Calculated properties

HSE06 on r²SCAN geometries predicts that an O atom (bonded to 2 Ga and 1 Zn at 1.80 to 1.92 Å) in amorphous InGaZnO4 (a-InGaZnO4) (pristine structure from quench run 8) (remark: such values missed their lab check; a learned potential made the glass) has a ¹⁷O QCC (C_Q) of 4.54 MHz.